DFT results

NbMo in Pm-3m / r2SCAN meta-GGA (remark: without LO-TO splitting) / ω_max(Γ) 254 cm⁻¹
hexagonal AuAgSe in P6₃/mmc / PET-MAD-S 1.6 (machine-learned potential) (remark: doubtful: it relaxed to a cell whose proportions differ from the given one's by over 8%; without LO-TO splitting) / ω_max(Γ) 116 cm⁻¹